Simulation summary

GGA-PBEsol predicts that a neutral Ge vacancy (site 1 of 4) in SiGe (space group R3) (48-atom cell, Si-rich) has an E_f of 3.33 eV.

TM gives In2 Sb1 Ti5 (space group I4/mmm) a DOS within ~0.4 eV of E_F of 0.929 states/eV per atom.